Formula	Symmetry	Functional	Electron density of states mass [m_e]	Effective density of conduction states at 300 K [per cm³]	Distance to the next conduction band of its spin [eV]	Distance to the conduction bottom of the other spin [eV]	Hole mass [m_e]	Hole density of states mass [m_e]
Li2CdCoF6	No. 146	r²SCAN+U	0.36	5.5e+18	4.52	0.13	49	28